Computed values

r2SCAN predicts that GeSbF5 (space group C2/c) has a calculated E_g of 3.0 eV. PBEsol gives PbGe2Te3 (space group Cm) (-2% biaxial strain in the (001) plane) a calculated E_g of 0.4 eV. LDA predicts that TaVNi2Al2 (space group P-4m2) has a frequency of the lowest Γ-point optical mode (negative values denote imaginary frequencies) of 139.1 cm⁻¹. r2SCAN predicts that CuAu-ordered Ga0.5Al0.5N (external pressure of 2.5 GPa) has a ΔV/V of -1.193 %. r2SCAN predicts that iron manganese palladium boride (Fe6MnPdB4) (space group Amm2) has an average volume per atom of 10 Å³/atom. r2SCAN predicts that the Nb-Mo compound NbMo2 (space group Cmcm) (external pressure of 6 GPa) has a calculated E_g of 0.0 eV. SCAN predicts that Ga2SbTe4 (space group I4/m) (remark: doubtful: it includes the strain energy of another functional's geometry) has a formation energy of -0.1 eV/atom. PBEsol gives potassium lanthanum ruthenium oxide (KLa2RuO6) (space group C2/m) (remark: not the ground state; without LO-TO splitting) an ω_max(Γ) of 674 cm⁻¹. PBEsol+D3(BJ) gives cesium rubidium potassium fluoride (Cs2RbKF4) (space group P2/m) an average volume per atom of 22 Å³/atom. PBEsol gives Ca3MgCuAg (space group I4/mmm) a longitudinal wave velocity of the polycrystalline aggregate of 4.019 km/s, a polycrystalline shear wave velocity of 2.160 km/s and a θ_D from the mean sound velocity of 244.7 K. r2SCAN predicts that MgLuY (space group I4mm) (on the lattice of MgLaY) has a mean distance to the closest neighbouring atom of 3.368 Å and an average distance from the Lu site to its 14 nearest neighbors of 3.702 Å. r2SCAN gives chromium indium gallium oxide (Cr2InGaO6) (space group Pm) (same cell size and shape as Mo2InGaO6) (remark: doubtful: the cells may differ in a second way, such as a distortion that only some of them made, so their differences needn't come from the stated change; without LO-TO splitting) an ω_max(Γ) of 696 cm⁻¹. MACE-MPA-0 (machine-learned potential) predicts that Ba3CaFeRuO9 (space group P3m1) has an average volume per atom of 15 Å³/atom. PBEsol gives the V-Cu-Au compound VCuAu2 (space group I-4m2) (remark: not the ground state) an average volume per atom of 15 Å³/atom. HSE06 predicts that the Mg-Au-Al compound MgAu2Al (space group P4/mmm) has a frequency of the lowest Γ-point optical mode (negative values denote imaginary frequencies) of 42.30 cm⁻¹. BLYP+U gives anti-ThCr2Si2-type Gd2BiO2 (ε_biax = +2% in the (001) plane, all other strains zero) an average DOS within approximately ±0.2 eV of the Fermi level of 0.138 states/eV per atom, a spin polarisation in the vicinity of the Fermi level of -0.87 % and a highest spin magnetic moment among all atomic sites of 6.849 Bohr magnetons.